We ran DD-PBE0 on oxygen interstitial in a-InGaZnO$_4$ (at a site where it rests at charge 0 as a peroxide ion, with O bonded to Ga at 1.98 Å, Zn at 2.23 Å, In at 2.25 Å, and O bonded to Ga at 1.97 Å, Zn at 2.43 Å, Fermi level at the conduction band minimum, against ½O2) (remark: a learned potential made the glass; not checked against measurements, and a related check on crystals missed; a single hole may be bound too weakly; one site in one model) and found that its E^f (q = -1) is -0.47 eV.
We ran HSE06 on a vacancy of Zr in ZrSiO4 [I41/amd] (net spin 2 μB at charge +2 and 1 μB at charge +1) and found that its (+2/+1) thermodynamic transition level above the valence band edge is 0.78 eV and its (+2/+1) thermodynamic transition level below the conduction band edge is 5.68 eV.
When the splitting of adsorbed CoH(PF$_3$)$_4$ into adsorbed Co(PF$_3$)$_4$ and one hydrogen adatom on Si-terminated CoSi$_2$(111) with silicon predeposited at an areal density of 6.1 atoms/nm² (A = 1.49 nm²) is calculated with rev-vdW-DF2 (remark: this method puts whole depositions too far uphill; the surface itself rearranges), the ΔE of reaction with adsorbates at infinite separation is -1.11 eV.
When the etch step (*O)SiF3 + Cl2(g) → *OCl + SiClF3(g) (Cl2 breaking the last Si-O back bond; once the site has reacted with 2 HF) on α-cristobalite SiO2(101) with 4.9 NH2 per nm² (1.63 nm² cell) is calculated with HSE06-D3(BJ)//r2SCAN+rVV10 with a CCSD(T) cluster correction (remark: not checked against measurements; the surface is metastable, as it has a lower form), the pre-reaction adsorption energy (negative = favorable) is -0.45 eV, the overall reaction energy (isolated reactants to isolated products) is 1.63 eV, the reaction energy from separated reactants to adsorbed products is 1.32 eV and the desorption energy E$_{des}$ of the volatile product is 0.31 eV.